DFT results

r2SCAN+rVV10 run on MoP2H (space group R-3m) finished: net spin moment = 0.00 μ_B/atom
r2SCAN+rVV10 run on Na3N (space group P4/nmm) finished: net spin moment = 0.00 μ_B/atom
r2SCAN+rVV10 run on ZnSiSbAs (space group Cc) finished: DOS effective mass of electrons mde = 1.27 m₀, m*e along the lightest axis = 0.28 m₀, effective electron mass mn* in the direction of largest mass = 0.31 m₀, splitting between the lowest and next conduction bands at the conduction band minimum = 0.47 eV, hole DOS mass = 0.30 m₀, lowest hole effective mass in any crystal direction = 0.15 m₀
DFT-r2SCAN run on Li2CaGeO4 (space group I-42m) finished: mass per unit volume = 3.66 g/cm³, energy relative to competing phases = -15 meV atom⁻¹, cohesion energy = 5.01 eV per atom
DFT-r2SCAN run on A15 PbNb₃ finished: net spin moment = 0.00 μ_B/atom
r2SCAN+rVV10 run on In₃HgBa (space group I4mm) finished: net spin moment = 0.00 μ_B/atom
DFT-r2SCAN run on Co₃B (space group Pnma) finished: net spin moment = 1.06 μ_B/atom [experiment: saturation moment per atom = 0.84 μB (printed per 3d atom)]
DFT-HSE06 run on In₂Se₃ (space group P2₁/m) finished: calculated band gap Eg = 1.49 eV [experiment: In2Se3 (phase not stated): band gap = 1.3 eV (indirect, bulk)]
r2SCAN+rVV10, for the best-conducting or the mean polarisation run on Ga₂Y₄Te₃ (space group P3̄m1) finished: energy ħω_pl of the lowest plasma resonance (highest-conductivity or mean polarisation) = 15.90 eV
DFT-r2SCAN run on ThSeS (space group P21/m) finished: hole Fröhlich coupling constant α = 4.41, large-polaron binding energy Ep (holes) = 142.2 meV, mode-averaged longitudinal polar-optical phonon energy = 30 meV, electronic dielectric constant used for the polaron calculation = 5.15, static dielectric constant ε0 in the Fröhlich polaron model = 12.1
r2SCAN, of the electrons alone, at long wavelengths run on Zr₃Ac₂O₉ (space group P3̄c1) finished: optical index n = 2.092, n_max − n_min = 0.051
TASK run on wurtz-stannite CdLi₂SiS₄ finished: calculated min. direct gap minus Eg (TASK mGGA) = 0.00 eV
DFT-r2SCAN run on RuLi₂Si₃ (space group R3m) finished: frequency of the highest optical mode at q = 0 neglecting LO–TO splitting = 532 cm⁻¹, frequency of the lowest-lying optical mode = 164 cm⁻¹, phonon ω_rms = 331 cm⁻¹
DFT-PBEsol run on CdNa₇BC₅₇ (space group P1) finished: net spin moment = 0.00 μ_B/atom
DFT-r2SCAN run on HgIn3 (space group R-3m) finished: net spin moment = 0.00 μ_B/atom
DFT-r2SCAN run on Ba2Pb(PO4)2 (space group R-3m) finished: E_f = -2.78 eV per atom